r2SCAN run on Ga3Al2AsSb4 (R3m), -2.4% uniaxial strain along [0001] (remark: without LO-TO splitting) finished: highest optical phonon frequency at Γ = 341 1/cm
PBEsol run on Sc4As3Te (Cmmm) (remark: without LO-TO splitting) finished: highest optical phonon frequency at Γ = 279 1/cm
r2SCAN run on CoPt8 (I4/mmm), (001) biaxial strain, ε = -0.75% (remark: without LO-TO splitting) finished: highest optical phonon frequency at Γ = 192 1/cm
SOGGA11 run on B2 RhGa (Pm-3m) (remark: without LO-TO splitting) finished: highest optical phonon frequency at Γ = 160 1/cm
PBEsol run on AsTe (I4/mmm) (remark: without LO-TO splitting) finished: highest optical phonon frequency at Γ = 201 1/cm
PET-OMAD-S (machine-learned potential) run on PbLaAuSeTe2 (Cmcm), in the PbLaAgSeTe2 lattice (remark: without LO-TO splitting) finished: highest optical phonon frequency at Γ = 155 1/cm
PBEsol run on Zr3TaC2N2 (R-3m), under biaxial strain of +3% in the (0001) plane, other dimensions fixed (remark: without LO-TO splitting) finished: highest optical phonon frequency at Γ = 614 1/cm
r2SCAN run on Cu3AsS4 (P-43m), +2.4% biaxial strain in the (001) plane (remark: without LO-TO splitting) finished: highest optical phonon frequency at Γ = 318 1/cm
HSE06 run on NbMoPt4 (Pmmm) (remark: without LO-TO splitting) finished: highest optical phonon frequency at Γ = 221 1/cm
PET-MAD-S 1.6 (machine-learned potential) run on PbCd2ZnSe4 (Pm) (remark: without LO-TO splitting) finished: highest optical phonon frequency at Γ = 210 1/cm
r2SCAN run on CsAgCdTe2 (I-4m2) (remark: without LO-TO splitting) finished: highest optical phonon frequency at Γ = 138 1/cm
r2SCAN run on GaInSSe (R3m) (remark: doubtful: the cell's symmetry or starting geometry may have kept it from a lower structure; without LO-TO splitting) finished: highest optical phonon frequency at Γ = 236 1/cm